Simulation summary

An O atom (bonded to 1 In and 3 Zn; 3.98 Å from the defect) at interstitial H (charge -1; as a hydroxyl; nearest metals Zn at 2.4 Å, Zn at 2.5 Å, Ga at 2.8 Å, Ga at 2.9 Å and Zn at 2.9 Å) in amorphous phase of In-Ga-Zn-O with 1:3:6 cation stoichiometry was studied in r2SCAN (remark: not checked against measurements; a learned potential made the glass; it may ionize in a larger cell; metals trap two of the electrons, and in HSE06 such forms are almost never as stable as charge +1; without the cell's charged background, about 0.2 eV higher per unit of positive charge; with the core hole its sign may differ), where its initial-state O 1s binding-energy shift (relative to its element's mean in the defect-free film) equals 0.20 eV and its initial-state O 1s binding-energy shift (relative to the same atom without the defect) equals -0.04 eV.

Within ωB97X-D3(BJ), gaseous n-C5H12 (name: pentane) is found to have a Hirshfeld charge on each CH3 group of 0.00 e and a Hirshfeld charge on each CH2 group of 0.00 e.